Calculated properties

We ran r2SCAN+U on barium vanadium oxide (BaV3O8) in #2 and found that its mean Bader basin volume V_Bader of Ba is 24.4 Å3, its mean Bader basin volume V_Bader of V is 7.2 Å3 and its mean Bader basin volume V_Bader of O is 14.3 Å3.
When WGe2 in Pnma is calculated with r²SCAN, the mean Bader basin volume V_Bader of W is 16.1 Å3 and the mean Bader basin volume V_Bader of Ge is 15.6 Å3.
We ran r²SCAN on Y4Mg3Co in P4/mmm and found that its mean Bader basin volume V_Bader of Y is 21.9 Å3, its mean Bader basin volume V_Bader of Mg is 29.5 Å3 and its mean Bader basin volume V_Bader of Co is 29.6 Å3.
We ran r²SCAN on hafnium nickel boride (HfNi2B2) in #139 and found that its mean Bader basin volume V_Bader of Hf is 11.4 Å3, its mean Bader basin volume V_Bader of Ni is 10.5 Å3 and its mean Bader basin volume V_Bader of B is 9.0 Å3.
We ran r²SCAN on Hf2RuPd intermetallic in #225 and found that its mean Bader basin volume V_Bader of Hf is 13.6 Å3, its mean Bader basin volume V_Bader of Ru is 22.7 Å3 and its mean Bader basin volume V_Bader of Pd is 20.1 Å3.
We ran r2SCAN+rVV10 on cobalt palladium niobium selenide (Co2PdNb4Se12) in #12 and found that its mean Bader basin volume V_Bader of Co is 11.2 Å3, its mean Bader basin volume V_Bader of Pd is 18.6 Å3, its mean Bader basin volume V_Bader of Nb is 13.0 Å3 and its mean Bader basin volume V_Bader of Se is 26.0 Å3.
When sodium iron vanadium oxide (NaFe3V3O12) in #1 is calculated with r2SCAN+U, the mean Bader basin volume V_Bader of Na is 9.1 Å3, the mean Bader basin volume V_Bader of Fe is 8.7 Å3, the mean Bader basin volume V_Bader of V is 7.5 Å3 and the mean Bader basin volume V_Bader of O is 15.5 Å3.
We ran r2SCAN+rVV10 on Sr6Bi2AsN in #14 and found that its mean Bader basin volume V_Bader of Sr is 22.2 Å3, its mean Bader basin volume V_Bader of Bi is 65.9 Å3, its mean Bader basin volume V_Bader of As is 43.0 Å3 and its mean Bader basin volume V_Bader of N is 23.2 Å3.
We ran r2SCAN+rVV10 on ruthenium(III) bromide (RuBr3) in #193 and found that its mean Bader basin volume V_Bader of Ru is 14.0 Å3 and its mean Bader basin volume V_Bader of Br is 30.0 Å3.
We ran r²SCAN on Mg3Ag6Ga in P21/m and found that its mean Bader basin volume V_Bader of Mg is 6.2 Å3, its mean Bader basin volume V_Bader of Ag is 23.3 Å3 and its mean Bader basin volume V_Bader of Ga is 16.9 Å3.
When SrCaNi2P2 in P-3m1 is calculated with r²SCAN, the mean Bader basin volume V_Bader of Sr is 18.2 Å3, the mean Bader basin volume V_Bader of Ca is 13.2 Å3, the mean Bader basin volume V_Bader of Ni is 16.7 Å3 and the mean Bader basin volume V_Bader of P is 23.8 Å3.
We ran r²SCAN on strontium rhodium antimonide (SrRh2Sb2) in #129 and found that its mean Bader basin volume V_Bader of Sr is 18.6 Å3, its mean Bader basin volume V_Bader of Rh is 22.1 Å3 and its mean Bader basin volume V_Bader of Sb is 23.9 Å3.
When iron protactinium sulfide (FePa2S6) in #14 is calculated with r²SCAN, the mean Bader basin volume V_Bader of Fe is 9.9 Å3, the mean Bader basin volume V_Bader of Pa is 18.1 Å3 and the mean Bader basin volume V_Bader of S is 22.8 Å3.
When ScHfGa4 intermetallic in #71 is calculated with r²SCAN, the mean Bader basin volume V_Bader of Sc is 11.6 Å3, the mean Bader basin volume V_Bader of Hf is 16.1 Å3 and the mean Bader basin volume V_Bader of Ga is 18.8 Å3.
When rhodium titanium sulfide (Rh2Ti4S9) in #165 is calculated with r²SCAN, the mean Bader basin volume V_Bader of Rh is 14.3 Å3, the mean Bader basin volume V_Bader of Ti is 9.1 Å3 and the mean Bader basin volume V_Bader of S is 21.6 Å3.
When RbLiSeO3·2H2O in P1 is calculated with r²SCAN, the mean Bader basin volume V_Bader of Rb is 27.9 Å3, the mean Bader basin volume V_Bader of Li is 3.0 Å3, the mean Bader basin volume V_Bader of H is 1.8 Å3, the mean Bader basin volume V_Bader of Se is 18.2 Å3 and the mean Bader basin volume V_Bader of O is 18.6 Å3.